When MnZn (110) [No. 221] (film thickness 8.3 Å) is calculated with PBEsol, the average nearest-neighbour interatomic distance is 2.562 angstrom, the film thickness (nucleus to nucleus) is 6.691 angstrom and the smallest interatomic separation is 2.558 angstrom.
When the (001) surface of rock-salt MgS [Fm-3m] (15.5 Å film) is calculated with PBEsol, the electron affinity is 2.72 eV.
When the (010) surface of GeSi2N4 [P21/m] (7.4 Å film) is calculated with PBEsol, the electron affinity is 4.89 eV.
When ordered Ge0.5Si0.5O2 (100) [No. 31] (film thickness 4.2 Å) is calculated with LDA, the VBM depth below vacuum is 7.52 eV.
When a neutral S-on-Re antisite in MoRe3S4Te4 [R3m] (48-atom cell, from the pure elements) is calculated with r2SCAN, the defect formation enthalpy ΔH_f is 3.12 eV.
We ran HSE06@PBE on monoclinic YNbO4 (110) (film thickness 4.8 Å) and found that its VBM depth below vacuum is 7.38 eV.
When a two-dimensional crystal of TiSnSe4 [No. 10] (1L nanosheet) is calculated with PBEsol (remark: doubtful: it includes the strain energy of another functional's geometry), the enthalpy of formation is -0.66 eV/atom.
We ran PET-OMat-S (machine-learned potential) on LaCu2Ge2 (100) [No. 139] (film thickness 6.4 Å) and found that its surface formation energy is 1.23 J/m².
We ran rev-vdW-DF2 on a two-dimensional crystal of C [No. 166] (2 layers thick) and found that its average nearest-neighbour interatomic distance is 1.423 angstrom, its thickness d from the bottommost to the topmost atom is 3.565 angstrom and its average spacing between adjacent layers is 3.565 angstrom.
We ran PET-OMAD-S (machine-learned potential) on Ta4WC5 [No. 87] (remark: without LO-TO splitting) and found that its highest phonon wavenumber at q = 0 (without LO–TO splitting) is 666 cm⁻¹.
When Br replacing O in TiO2 [No. 180] (doped with 16.7% bromine) is calculated with PBEsol, the total spin moment per cell is 1 μ_B and the maximum spin magnetic moment on a single atom is 0.364 μ_B.
When Mg2CaCl6 [No. 12] is calculated with PET-OMat-S+D3(BJ) (machine-learned potential), the volume per atom is 23.9 A^3/atom.